In-Ga-Zn oxide (amorphous, 4:1:1 metal atomic ratio), In atom (bonded to 5 O; 2.79 Å from the defect) at an O vacancy holding two H (charge +2; as one H on metal and a hydroxyl; the missing O was bonded to 3 In; nearest metals In at 2.1 Å, In at 2.1 Å, In at 2.2 Å, In at 3.0 Å and In at 3.5 Å) by r²SCAN (remark: not checked against measurements; a learned potential made the glass; the structure isn't a minimum in HSE06; without the cell's charged background, about 0.2 eV higher per unit of positive charge; with the core hole its sign may differ) => initial-state indium 1s core-electron binding energy minus its mean value in the film without defects 0.85 eV, initial-state In 1s core-level binding energy shift relative to the same atom in the defect-free structure 0.40 eV